Simulation summary

Q: What does r2SCAN meta-GGA give for Mg in the symmetric tilt Σ3(112)/[1-10] GB of fcc Al (one solute atom per 0.78 nm²) (remark: this method missed its lab check)?
A: The min E_seg vs. substitutional solute in bulk Al (E_seg < 0: segregation favored) is -0.23 eV.